Calculated properties

WIr in Pnma; DFT (r2SCAN); magnetic moment: 0.00 μB/atom
MnGe2O6 in P42/mnm; DFT (r2SCAN); largest atomic moment: 2.48 μB; magnetisation: 0.00 T; lead of parallel spins over the best other order: -1 meV per magnetic atom
Sr2MgIn2N4 in C2/m; DFT (r2SCAN); formation energy: -0.41 eV/atom
CoRuO2(BO3) in P21/c; r²SCAN+U; magnetic moment: 0.00 μB/atom